Calculated properties

Q: What does r2SCAN meta-GGA give for a Zn atom (neighbours O at 1.91, 1.98, 1.99 and 2.32 Å; nearest metal Ga at 2.91 Å; 4.74 Å from the defect) at an O vacancy with one H 2.4 Å away (charge 0; as H on metal; the missing O was bonded to 2 In, 1 Ga and 1 Zn; the metals nearest to the vacant site are In at 2.0 Å, In at 2.0 Å, In at 2.6 Å, In at 3.3 Å and Ga at 3.5 Å) in amorphous InGaZnO_x (In/Ga/Zn molar ratio 5/1/3) (remark: a learned potential made the glass; the structure isn't a minimum in HSE06; it may ionize in a larger cell; this form is never the stable one in HSE06)?
A: The s-orbital spin population in the atom's PAW sphere is 0.009 electrons, the p contribution to the atom's net spin in its projector augmented-wave (PAW) sphere is 0.004 electrons and the net spin of d character in the atom's projector augmented-wave sphere is -0.001 electrons.

Q: What does r2SCAN meta-GGA give for Al on Ge's site in diamond-cubic Ge (Fd-3m) (at the measured lattice, charge -1, Td symmetry, atom: the defect's Al, with 4 Ge as neighbours)?
A: The largest eigenvalue of the on-site force-constant matrix (all other atoms held fixed) is 11.3 eV/Å², the middle eigenvalue of the on-site force-constant matrix with all other atoms held fixed is 11.3 eV/Å² and the on-site IFC (softest axis, other atoms fixed) is 11.2 eV/Å².

Q: What does HSE06 on r2SCAN geometries give for a Zn atom (bonded to 4 O; 3.95 Å from the defect) at an O vacancy with one H 4.2 Å away (charge +1; as H on metal; the missing O was bonded to 3 In and 1 Zn; the metals nearest to the vacant site are In at 2.0 Å, In at 2.3 Å, In at 2.5 Å, Zn at 2.6 Å and Zn at 2.6 Å) in amorphous In-Zn mixed oxide with a molar In-to-Zn ratio of 1:1 (remark: such values missed their lab check; a learned potential made the glass)?
A: The ⁶⁷Zn quadrupole coupling C_Q (eQV_zz/h) is 33.4 MHz.

Task: estimate the RPBE//rev-vdW-DF2 result for the surface reaction RuF5* → RuF4* + F* on CsCl-type RuSi (110), Ru/Si-terminated, carrying 10.3 H per nm² beforehand (surface cell area 0.97 nm²) (remark: the barrier may be far too high, as the path may not begin at the reactant's lowest pose; the layer rearranges into a higher form than its reference, and a lower one may exist; the barrier may be far too high, as the top wasn't joined to the reactant; no saddle, as the path falls straight to the products).
Answer: peak energy of the proposed reaction pathway with respect to the gaseous reactant -2.38 eV

Q: What does PW6B95-D3(BJ)//ωB97X-D3(BJ) give for the gas-phase protolysis Sb(N(CH3)2)3 + CH3OH → Sb(N(CH3)2)2(CH3O) + HN(CH3)2?
A: The ΔH_rxn at 298 K is -33.8 kJ/mol.

Task: estimate the r2SCAN on r2SCAN+rVV10 geometries result for a surface Ti atom (bonded to H and 8 Si, and to Si of the adsorbate; level with the adsorbate-free surface's top heavy atom; one of 2 alike) beside intact adsorbed SiH3 on bare C54-phase TiSi2(001) (surface concentration Γ = 0.64 nm⁻²) (remark: the thin slab distorts; the surface is metastable, as it has a lower form).
Answer: Bader charge on Ti in the ground state 1.30 e and final-state Bader charge of Ti, including the core-hole charge 0.89 e

Task: estimate the r2SCAN meta-GGA result for F_i in Ti5Si3 (pentatitanium trisilicide) (P63/mcm) (ground-state configuration, F adjacent to 6 Ti).
Answer: q_Bader(F) -0.87 e and F Bader volume 10.0 Å³

Q: What does r2SCAN+rVV10 give for Pd 4-atom cluster on α-cristobalite SiO2(101) with 4.9 F per square nanometre (lowest in energy among the heaped or upright isomers)?
A: The smallest Pd-Pd separation within the cluster is 2.50 angstrom, the shortest interatomic distance to O in the surface is 2.44 angstrom, the net Bader charge of the cluster is 0.06 e, the cluster net spin magnetic moment from Hirshfeld analysis is 1.9 μB and the adhesion energy relative to the free cluster frozen in its supported geometry (positive = bound) is 1.04 eV.

Q: What does HSE06 on r2SCAN geometries give for an O atom (bonded to 2 In, 1 Ga and 1 Zn; 2.89 Å from the defect) at an O vacancy (charge +2; the missing O was bonded to 1 In, 2 Ga and 1 Zn; nearest metals In at 2.2 Å, Ga at 2.3 Å, Ga at 2.3 Å, Zn at 2.4 Å and Ga at 3.2 Å) in amorphous In-Ga-Zn oxide (In:Ga:Zn = 1:2:1) (remark: such values missed their lab check; a learned potential made the glass; includes a lasting rearrangement of the glass)?
A: The ¹⁷O C_Q is 3.67 MHz.

Q: What does DD-RSH-CAM give for P on Ga's site in luzonite Ga3AlAs4 (P-43m) (an ordered alloy)?
A: The q_max (stable charge states) is 2 e and the lowest charge state that is stable is -1 e.

Q: What does RPBE at r2SCAN's lattice give for N on O's site next to Ti on Mg's site in MgO (Fm-3m) (charge 0, C4v symmetry)?
A: The N-Ti bond distance at the defect site is 1.890 angstrom.

Task: estimate the rev-vdW-DF2 result for the band of the bend of CH bonded to two C and Cu (the 5th highest in wavenumber of 8 such; one mode per cell) at the reacting site after the step RuCp2 → Ru(C5H5)* + C5H5* on bare Cu(111) (0.9 nm² cell) (remark: such values missed their lab check in r2SCAN+rVV10; the product may have lower forms).
Answer: harmonic normal-mode frequency 822 cm^-1

Q: What does PBEsol on HSE06 geometries give for a nearest-neighbor F_i–Nb_Zr pair in monoclinic zirconia (charge -1, spin 1/2, about C1 symmetry, nucleus: Nb with 7 O at 1.97 to 2.39 Å, part of the defect and with the most spin) (remark: not checked against measurements; the sign means little, as η is near 1)?
A: The eQV_zz/h of the ⁹³Nb nucleus is -61.0 MHz.

Task: estimate the PBE0-D3(BJ)//ωB97X-D3(BJ) result for the gas-phase reaction Mo(cyclo[CH2CHCHCHCHCHCH])(CO)2 + Si(OH)(NH2)3 → MoH(cyclo[CH2CHCHCHCHCHCH])(OSi(NH2)3)(CO)2 (second reactant: a molecular model of a silanol on nitride; surface modeled: silicon nitride) (remark: not checked against measurements).
Answer: enthalpy barrier at 298 K with respect to the free reactants on the singlet potential energy surface -0.7 kJ/mol

Q: What does HSE06-D3(BJ)//r2SCAN+rVV10 give for the reaction O-H* + O-Ta(NMe2)4* → (O)2Ta(NMe2)3* + HNMe2 (later ligand exchange; following O-H* + Ta(NMe2)5 → O-Ta(NMe2)4* + HNMe2; the grafted Ta is bonded to two O and one OH of the surface) on hydroxylated monoclinic HfO2(001), with 7.6 bridging OH per nm² (1.06 nm² supercell) (remark: not checked against measurements; other bonds change too)?
A: The reaction energy to the separated products is -0.17 eV and the energy of desorption of the volatile reaction product is 0.85 eV.

Q: What does RPBE//rev-vdW-DF2 give for (CH3)3CNH2* → CH3C(CH2)(CH3)NH2* + H* on Ru(0001) at a p-cymene precoverage of 0.6 nm⁻² (1.59 nm² cell, cymene: p-cymene)?
A: The transition-state energy relative to the adsorbed reactant is 0.87 eV.

Q: What does r2SCAN ΔSCF on r2SCAN+rVV10 geometries give for a surface Co atom (bonded to 9 Co, and to Cl of the adsorbate; 0.1 Å above the adsorbate-free surface's top heavy atom; one of 4 alike) beside intact adsorbed MoOCl4 on bare Co(0001) (coverage 1.19 per nm²) (remark: its lab check passed, but had no case like this; at best metastable, as a reacted form is lower; about the mean of a spin-split line)?
A: The Co 2p3/2 binding energy shift relative to the substrate peak is -0.14 eV, the initial-state contribution to the Co 2p3/2 core-level shift relative to the substrate peak is -0.18 eV and the ΔBE_final(Co 2p3/2) vs. substrate peak is 0.04 eV.

Q: What does r2SCAN meta-GGA give for a Ga atom (bonded to 5 O; 3.46 Å from the defect) at interstitial H (charge -1; as a hydroxyl; nearest metals Ga at 2.3 Å, Ga at 2.7 Å, Ga at 2.7 Å, Ga at 2.7 Å and In at 2.8 Å) in amorphous In-Ga oxide (In:Ga = 1:5) (remark: not checked against measurements; a learned potential made the glass; metals trap two of the electrons, and in HSE06 such forms are almost never as stable as charge +1; includes a lasting rearrangement of the glass; without the cell's charged background, about 0.2 eV higher per unit of positive charge; with the core hole its sign may differ)?
A: The initial-state Ga 1s core-level binding energy shift relative to the Ga average in the defect-free film is -0.12 eV and the initial-state Ga 1s core-level binding energy shift relative to the same atom in the defect-free structure is -0.06 eV.

Q: What does r2SCAN+rVV10 give for Hf(NMe2)4 adsorbed on bare tetragonal SrTiO3(001), TiO2-ended (molecular adsorption, coverage 0.83 nm⁻²) (remark: partly dissociated, with a bond stretched by over 18%; the real surface's reconstruction is left out; at best metastable, as a reacted form is lower in r2SCAN+rVV10; a bond of the surface opens)?
A: The surface deformation energy is 3.05 eV, the E_def(adsorbate) is 5.19 eV, the adsorbate-surface interaction energy E_int at the adsorbed geometry is -12.61 eV and the Ec^nl contribution to E_ads is -1.16 eV.

Q: What does PW6B95-D3(BJ)//ωB97X-D3(BJ) give for Pt(CH3)2 + GeH4 → PtH(GeH3)(CH3)2 (gas phase, oxidative addition) (remark: the same calculation in ωB97M-V missed its lab check on transition metals' reaction enthalpies; a species has a lower, rearranged form; the bond is only partly broken in the product)?
A: The ΔH_rxn at 298 K is -72.0 kJ/mol.

Task: estimate the LAK ΔSCF on r2SCAN geometries result for an In atom (with a share of the trapped electrons; neighbours O at 2.20, 2.23, 2.26 and 2.45 Å; nearest metal Zn at 2.65 Å; 3.23 Å from the defect) at interstitial H (charge -1; as a hydroxyl; nearest metals Zn at 2.5 Å, Zn at 2.6 Å, In at 2.8 Å, Ga at 3.0 Å and In at 3.2 Å) in amorphous InGaZnO_x (In/Ga/Zn molar ratio 2/1/3) (remark: not checked against measurements; a learned potential made the glass; it may ionize in a larger cell; metals trap two of the electrons, and in HSE06 such forms are almost never as stable as charge +1; includes a lasting rearrangement of the glass; without the cell's charged background, about 0.2 eV higher per unit of positive charge).
Answer: ΔBE(In 3d) relative to the In mean in the defect-free film -0.65 eV

Q: What does HSE06 on r2SCAN geometries give for heavily carbon-doped BAs (F-43m, 1.1×10²¹ dopant atoms/cm³ on 3.12% of the boron sites) (periodic dopants in charge state q = 0, undoped lattice parameters from r2SCAN, w/o SOC) (remark: not checked against measurements)?
A: The εF − εc for rigid undoped-host bands at matched electron concentration is 0.307 eV and the N(EF) of the undoped host with rigid bands filled to the same electron concentration is 6.7e+21 per eV per cm³.

Q: What does RPBE on r2SCAN geometries give for Ir_Si in Pd2Si (palladium silicide) (P-62m) (energetically preferred site among the inequivalent ones) (remark: not checked against measurements)?
A: The dissolution energy of Ir with elemental bulk Ir and Si as reference states is 2.77 eV.

Task: estimate the rev-vdW-DF2 result for the surface reaction Si2Cl6* → SiCl2SiCl3* + Cl* on silicon-terminated NbSi2(10-12) precovered with 3.9 CH3O/nm² (surface cell area 1.53 nm²) (remark: the layer rearranges into a higher form than its reference, and a lower one may exist).
Answer: transition-state Si–Cl bond length for the bond being broken 3.91 angstrom, magnitude of the imaginary frequency at the transition state in the rigid-slab approximation 52 cm^-1, q_Bader(ads) at the TS -1.19 e and ZPE correction to the forward barrier 0.00 eV

Task: estimate the r2SCAN+rVV10 result for the restructured bare (0001) surface of β-Si3N4 following adsorption of 2.7 hydrogen atoms per square nanometer (1.50 nm² surface cell).
Answer: Bader charge state (average net charge) of newly added H attached to 1 Si -0.70 e and d(H-Si), mean for added H bonded to 1 Si 1.472 angstrom

Q: What does binary-encounter-Bethe (BEB) theory on G0W0 levels//ωB97X-D3(BJ) give for gaseous MnCl(CO)3 (name: tricarbonylchloromanganese) (remark: not checked against measurements)?
A: The total ionisation cross section σ_ion for 10 eV electrons is 0.114 Å², the total ionisation cross section σ_ion for 12 eV electrons is 0.578 Å², the total ionisation cross section σ_ion for 15 eV electrons is 1.75 Å², the total ionisation cross section σ_ion for 20 eV electrons is 4.39 Å², the total ionisation cross section σ_ion for 30 eV electrons is 9.18 Å² and the total ionisation cross section σ_ion for 50 eV electrons is 13.7 Å².

Task: estimate the r2SCAN meta-GGA result for F in an interstice of the coincidence-type interphase boundary between (110)-oriented tetragonal MoSi2 and (0001)-oriented, N-terminated WC-type TaN (Γ = 1/0.71 atoms/nm², 4:9 interface supercell, twisted by 0.1°, TaN lattice strained 2.8% and 2.5%) (remark: not checked against measurements; an idealized interface, with no sites tried inside the TaN).
Answer: E_seg at the most stable site, relative to a bulk MoSi2 interstitial site (negative = bound) -4.93 eV

Q: What does HSE06 hybrid DFT give for polar orthorhombic (Pca21) Hf0.25Zr0.75O2 with Si on 6.25% of the cation sites (stress-free, one Zr23Hf7Si2O64 SQS, monodomain, 1 = long axis, 3 = polarization direction with fluorite as the nonpolar reference) (remark: not checked against measurements; the polar phase is strongly distorted; a more distorted form of the stress-free polar phase is lower)?
A: The d33,f (clamped film, along c) is -6.25 pm/V.

Task: estimate the r2SCAN+rVV10 result for the etch step *OH + *OH → *O + H2O(g) (H2O forming from OH and a neighbouring OH; once the site has reacted with 2 HBr) on TiO2(101) (anatase, clean surface) (1.16 nm² surface cell) (remark: not checked against measurements; a higher saddle may lie on the way; includes a rearrangement after desorption; the initial surface may have a lower form).
Answer: max(E_later − E_earlier) over all pairs of states on the reaction pathway, desorption included 1.32 eV

Task: estimate the r2SCAN ΔSCF on HSE06 geometries result for an Al atom (bonded to 3 N at 1.85 to 1.89 Å; 2.0 Å from the defect's centre; 5.8 Å into the Al0.25Ga0.75N from the interface at the metal face (0001) of Al0.25Ga0.75N) at an N vacancy (charge +1; 5.8 Å into the Al0.25Ga0.75N from the interface at the N face (000-1) of Al0.25Ga0.75N) in a stack of Si3N4 on polar Al0.25Ga0.75N surfaces (remark: atoms' shifts narrowly missed their lab check; one small model of the interface; the frozen core made Al's shifts 12% off in test molecules).
Answer: Al 2p XPS chemical shift relative to the average binding energy inside defect-free Al0.25Ga0.75N 0.54 eV

Task: estimate the DFT (PBEsol) result for an NbOI2-type monolayer of ZrOF2 (relaxed from a polar start) (remark: not checked against measurements; it has no polar well).
Answer: lattice parameter along the M–O–M chain direction 3.952 angstrom, cell length along the halogen-bridged axis 6.704 angstrom, vertical distance between the topmost and bottommost atoms 2.57 angstrom and metal dimerization, long minus short metal-metal distance across the halogen bridges 0.000 angstrom

Q: What does LAK on r2SCAN geometries give for a Zn atom (bonded to 3 O; to 4 O without the defect; 1.72 Å from the defect) (the higher in coupling of 2 such) at an O vacancy (charge 0; the missing O was bonded to 1 Ga and 3 Zn; nearest metals Ga at 1.4 Å, Zn at 1.7 Å, Zn at 1.7 Å, Zn at 2.3 Å and Zn at 3.3 Å) in amorphous InGaZnO_x (In/Ga/Zn molar ratio 1/1/2) (remark: such values missed their lab check; a learned potential made the glass)?
A: The ⁶⁷Zn quadrupole coupling C_Q (eQV_zz/h) is 26.0 MHz.